Calculated properties

Q: What does the Bethe-Salpeter equation (on r2SCAN's bands) give for CsLiBrCl [P4/nmm]?
A: The S$_{1}$ exciton binding energy (BSE) is 0.895 eV, the first bright exciton energy above S$_{1}$ is 0.000 meV, the splitting between the lowest singlet and the first non-dark singlet is 0.000 meV, the total oscillator strength of the lowest bright exciton is 6.92 per nm³, the polarization-maximized oscillator strength of the lowest bright excitonic transition is 10.38 per nm³ and the singlet–triplet energy gap ΔE$_{ST}$ is 267.7 meV.

Task: estimate the the Bethe-Salpeter equation (on r2SCAN's bands) result for dolomite-type BaTi(BO3)2 [R-3].
Answer: S$_{1}$ exciton binding energy (BSE) 1.202 eV, first bright exciton energy above S$_{1}$ 417 meV, splitting between the lowest singlet and the first non-dark singlet 417 meV, total oscillator strength of the lowest bright exciton 0.30 per nm³, polarization-maximized oscillator strength of the lowest bright excitonic transition 0.5 per nm³ and singlet–triplet energy gap ΔE$_{ST}$ 62.4 meV

Q: What does the Bethe-Salpeter equation (on r2SCAN's bands) give for As2S5 [Fdd2]?
A: The S$_{1}$ exciton binding energy (BSE) is 0.457 eV, the singlet–triplet energy gap ΔE$_{ST}$ is 231.0 meV and the splitting between the lowest singlet and the first non-dark singlet is 0.000 meV.

Task: estimate the the Bethe-Salpeter equation (on r2SCAN's bands) result for RbAuS$_{2}$ [P4/mbm].
Answer: S$_{1}$ exciton binding energy (BSE) 0.753 eV, singlet–triplet energy gap ΔE$_{ST}$ 213.1 meV, polarization-maximized oscillator strength of the lowest bright excitonic transition 8.0 per nm³, total oscillator strength of the lowest bright exciton 2.66 per nm³, splitting between the lowest singlet and the first non-dark singlet 511 meV and first bright exciton energy above S$_{1}$ 605 meV

Q: What does the Bethe-Salpeter equation (on r2SCAN's bands) give for scheelite-type calcium molybdate [I4$_{1}$/a]?
A: The S$_{1}$ exciton binding energy (BSE) is 1.482 eV, the singlet–triplet energy gap ΔE$_{ST}$ is 263.1 meV, the polarization-maximized oscillator strength of the lowest bright excitonic transition is 0.7 per nm³, the total oscillator strength of the lowest bright exciton is 0.25 per nm³, the splitting between the lowest singlet and the first non-dark singlet is 167 meV and the first bright exciton energy above S$_{1}$ is 351 meV.

Task: estimate the the Bethe-Salpeter equation (on r2SCAN's bands) result for Ca(OH)2 [P-3m1].
Answer: S$_{1}$ exciton binding energy (BSE) 0.948 eV, singlet–triplet energy gap ΔE$_{ST}$ 205.2 meV, polarization-maximized oscillator strength of the lowest bright excitonic transition 7.9 per nm³, total oscillator strength of the lowest bright exciton 5.25 per nm³, splitting between the lowest singlet and the first non-dark singlet 0.000 meV and first bright exciton energy above S$_{1}$ 0.000 meV

Task: estimate the the Bethe-Salpeter equation (on r2SCAN's bands) result for alpha-beryllium nitride.
Answer: S$_{1}$ exciton binding energy (BSE) 0.222 eV, singlet–triplet energy gap ΔE$_{ST}$ 5.8 meV and splitting between the lowest singlet and the first non-dark singlet 222 meV

Task: estimate the the Bethe-Salpeter equation (on r2SCAN's bands) result for strontium aluminate [P2$_{1}$].
Answer: S$_{1}$ exciton binding energy (BSE) 0.785 eV, singlet–triplet energy gap ΔE$_{ST}$ 129.0 meV and splitting between the lowest singlet and the first non-dark singlet 0.000 meV

Q: What does the Bethe-Salpeter equation (on r2SCAN's bands) give for BiTa$_{3}$O$_{9}$ [P2$_{1}$/m]?
A: The S$_{1}$ exciton binding energy (BSE) is 0.307 eV, the singlet–triplet energy gap ΔE$_{ST}$ is 23.5 meV, the splitting between the lowest singlet and the first non-dark singlet is 117 meV and the first bright exciton energy above S$_{1}$ is 218 meV.

Q: What does the Bethe-Salpeter equation (on r2SCAN's bands) give for Ba$_{2}$NdAlO$_{5}$ [P2$_{1}$]?
A: The S$_{1}$ exciton binding energy (BSE) is 0.725 eV, the singlet–triplet energy gap ΔE$_{ST}$ is 68.2 meV, the polarization-maximized oscillator strength of the lowest bright excitonic transition is 0.4 per nm³, the total oscillator strength of the lowest bright exciton is 0.14 per nm³, the splitting between the lowest singlet and the first non-dark singlet is 0.000 meV and the first bright exciton energy above S$_{1}$ is 145 meV.

Q: What does the Bethe-Salpeter equation (on r2SCAN's bands) give for hexagonal Sm(OH)$_{3}$?
A: The S$_{1}$ exciton binding energy (BSE) is 0.656 eV, the polarization-maximized oscillator strength of the lowest bright excitonic transition is 3.7 per nm³, the total oscillator strength of the lowest bright exciton is 1.22 per nm³, the splitting between the lowest singlet and the first non-dark singlet is 0.000 meV and the first bright exciton energy above S$_{1}$ is 0.000 meV.

Task: estimate the the Bethe-Salpeter equation (on r2SCAN's bands) result for SrCa$_{5}$O$_{6}$ [C2/m].
Answer: S$_{1}$ exciton binding energy (BSE) 0.586 eV, singlet–triplet energy gap ΔE$_{ST}$ 44.6 meV, polarization-maximized oscillator strength of the lowest bright excitonic transition 1.94 per nm³, total oscillator strength of the lowest bright exciton 0.65 per nm³, splitting between the lowest singlet and the first non-dark singlet 0.000 meV and first bright exciton energy above S$_{1}$ 0.000 meV